Computed values

formula, system, method, remark, result
dissociation of Al(CH3CH(CH2)CH3)2(Me-amd)* into Al(CH3CH(CH2)CH3)2* and Me-amd* on Al/Ir-terminated IrAl(110), "Me-amd: N,N'-dimethylacetamidinate", rev-vdW-DF2, the saddle has no imaginary mode on a rigid slab, Al-N distance in the transition state (breaking bond) 3.56 Å; net Bader charge on the adsorbate in the transition state 0.06 e; zero-point correction to the forward barrier -0.03 eV
N(CH3)3 transfer from adsorbed AlH(N(CH3)3) to the Mo(110) surface (leaving adsorbed AlH), -, rev-vdW-DF2, -, Al-N distance in the transition state (breaking bond) 3.17 Å; magnitude of the transition state's imaginary frequency (rigid slab) 67 cm-1; net Bader charge on the adsorbate in the transition state 0.31 e; zero-point correction to the forward barrier -0.10 eV
reaction AlH2(iPr-amd)* → AlH2* + iPr-amd* on Al-terminated θ-CuAl2(001), "iPr-amd: N,N'-diisopropylacetamidinate", rev-vdW-DF2, "the barrier may be too low, as DFT didn't follow the whole path; DFT didn't follow the whole path", Al-N distance in the transition state (breaking bond) 2.60 Å; magnitude of the transition state's imaginary frequency (rigid slab) 63 cm-1; zero-point correction to the forward barrier 0.02 eV
reaction AlH(N(CH3)2)2* → AlH(N(CH3)2)* + N(CH3)2* on Al-terminated γ-TiAl(110), -, rev-vdW-DF2, -, Al-N distance in the transition state (breaking bond) 3.30 Å; magnitude of the transition state's imaginary frequency (rigid slab) 85 cm-1; net Bader charge on the adsorbate in the transition state -1.76 e; zero-point correction to the forward barrier -0.09 eV
reaction Al(N(CH3)2)2(iPr-amd)* → Al(N(CH3)2)(iPr-amd)* + N(CH3)2* on Al/Co-terminated CoAl(110), "iPr-amd: N,N'-diisopropylacetamidinate", rev-vdW-DF2, -, Al-N distance in the transition state (breaking bond) 2.79 Å; magnitude of the transition state's imaginary frequency (rigid slab) 179 cm-1; net Bader charge on the adsorbate in the transition state -0.39 e; zero-point correction to the forward barrier -0.05 eV
reaction Al(CH3CH(CH2)CH3)2(N(CH3)2)* → Al(CH3CH(CH2)CH3)2* + N(CH3)2* on Al-terminated Al3Ta(110), -, rev-vdW-DF2, -, Al-N distance in the transition state (breaking bond) 3.01 Å; magnitude of the transition state's imaginary frequency (rigid slab) 163 cm-1; net Bader charge on the adsorbate in the transition state -1.21 e; zero-point correction to the forward barrier -0.04 eV
Al(N(CH3)2)Cl* decomposition to AlCl* and N(CH3)2* on the Al termination of RuAl(100), -, rev-vdW-DF2, -, Al-N distance in the transition state (breaking bond) 3.15 Å; magnitude of the transition state's imaginary frequency (rigid slab) 120 cm-1; net Bader charge on the adsorbate in the transition state -1.06 e; zero-point correction to the forward barrier -0.07 eV
the reaction Al(N(CH3)2)F2* → AlF2* + N(CH3)2* on Al/Ni-terminated NiAl(110), -, rev-vdW-DF2, -, Al-N distance in the transition state (breaking bond) 3.07 Å; magnitude of the transition state's imaginary frequency (rigid slab) 57 cm-1; net Bader charge on the adsorbate in the transition state -0.52 e; zero-point correction to the forward barrier -0.06 eV